Calculated properties

compound	system	theory	remark	result
clean (100)-oriented TiN surface	reaction C5H7N2* + H2 → IMe + H* at a full inhibitor layer of 1,3-dimethylimidazol-2-ylidene (bound by IMe → C5H7N2* + ½ H2; 3.4 per nm²), 1.78 nm² of surface per supercell	r2SCAN+rVV10	this method missed its lab check on layers' densities and losses	reaction energy with the products still adsorbed, referenced to the separated reactants 0.13 eV; E(separated products) − E(separated reactants) 1.91 eV; desorption energy E_des of the gas-phase product 1.78 eV
amorphous Al2O3 surface with an OH density of 7.2 nm⁻²	reaction O-[C3H9Si]* + MoO2(acac)2 → O-MoO(acac)2(O[C3H9Si])* (MoO2(acac)2 = bis(acetylacetonato)dioxomolybdenum) at a full inhibitor layer of (dimethylamino)trimethylsilane (bound by SiMe3(NMe2) + H* → SiC3H9* + C2H7N; 2.7 per nm²), less one molecule per cell,, 1.11 nm² of surface per supercell	rev-vdW-DF2//r2SCAN+rVV10	not checked against measurements; an unconfirmed saddle; one patch of a glass that a learned potential made; the slab has a lower form	apparent activation energy relative to the separated reactants 1.21 eV
bare cubic TaN(100), distorted	inhibitor layer of butylphosphonic acid (bound by BuPO3H2 → PC4H10O3* + ½ H2), 1.54 nm² of surface per supercell	RPBE//r2SCAN+rVV10	r2SCAN+rVV10 missed its lab check on layers' densities and losses; its electronic state is in doubt; r2SCAN+rVV10's magnetism here may be an artefact	saturation uptake per unit area, until sites run out or further molecules gain over 1.9 eV less than the first 5.2 molecules per nm²
clean (110) surface of tungsten	reaction [C6H5N]H* + Hf(NEtMe)4 → [C6H5N]Hf(NEtMe)3* + HNEtMe (Hf(NEtMe)4 = tetrakis(ethylmethylamido)hafnium) at a full inhibitor layer of aniline (bound by aniline → C6H6N* + ½ H2; 2.7 per nm²), 1.48 nm² of surface per supercell	optB88-vdW//r2SCAN+rVV10	not checked against measurements	apparent activation energy relative to the separated reactants -0.35 eV; Ea from the adsorbed state 0.88 eV; reaction energy with the products still adsorbed, referenced to the separated reactants -0.54 eV; E(separated products) − E(separated reactants) -0.49 eV
methylated amorphous SiO2 (a model of SiOCH), with 2.8 Si-CH3 and 1.4 OH per nm²	tricarbonyl(trimethylenemethane)ruthenium adsorbed on a full inhibitor layer of (3-aminopropyl)triethoxysilane (bound by APTES + H* → SiC7H18NO2* + C2H6O; 0.7 per nm²), 1.45 nm² cell	transition-state theory on rev-vdW-DF2//r2SCAN+rVV10	not checked against measurements; one patch of a glass that a learned potential made; the slab may have a lower form; with estimated vibrations	Arrhenius activation energy Ea,des for desorption of the intact molecule, T = 250 °C 0.49 eV; log10 of the molecular desorption rate constant in s⁻¹ at 150 °C 11.7; log10 of the molecular desorption rate constant in s⁻¹ at 250 °C 12.8
disordered RuO2 layer on Ru(0001), with 3.8 OH per nm² (a model of ruthenium's native oxide)	reaction C4H9S* → C4H9* + S* at a full inhibitor layer of butanethiol (bound by BuSH + OH* → C4H9S* + H2O; 3.8 per nm²), 1.57 nm² cell	RPBE//r2SCAN+rVV10	r2SCAN+rVV10 missed its lab check on layers' densities and losses; a structure isn't fully relaxed; its electronic state is in doubt; one patch of a glass that a learned potential made; the products may lie far above their lowest places	energy of reaction to the adsorbed products 1.28 eV
amorphous HfO2 surface with an OH density of 6.7 nm⁻²	reaction O-H* + ZrCl4 → O-ZrCl3* + HCl at a full inhibitor layer of aniline (bound by aniline + OH* → C6H6N* + H2O; 4.2 per nm²), less one molecule per cell,, 1.19 nm² slab cell, gas phase at 10 Pa	transition-state theory on optB88-vdW//r2SCAN+rVV10	not checked against measurements; one patch of a glass that a learned potential made; with estimated vibrations	activation energy of the reaction from the adsorbed state, from the local Arrhenius slope at 250 °C 1.13 eV; log10 of the forward rate constant from the adsorbed state (s⁻¹) at 250 °C 2.2; log10 of the rate constant of the reverse reaction in s⁻¹ at 250 °C 11.6; decadic logarithm of the reaction probability per incident molecule at 250 °C -0.4
2×1 reconstruction of Si(100) with one OH and one H coadsorbed on each dimer and OH at the same end of every dimer in a row	reaction O-[C3H9Si]* + MoCl5 → O-MoCl4* + [C3H9Si]Cl at a full inhibitor layer of (dimethylamino)trimethylsilane (bound by SiMe3(NMe2) + H* → SiC3H9* + C2H7N; 3.4 per nm²), less one molecule per cell,, 1.18 nm² of surface per supercell	rev-vdW-DF2//r2SCAN+rVV10	not checked against measurements	reaction energy with the products still adsorbed, referenced to the separated reactants -0.75 eV; E(separated products) − E(separated reactants) -0.69 eV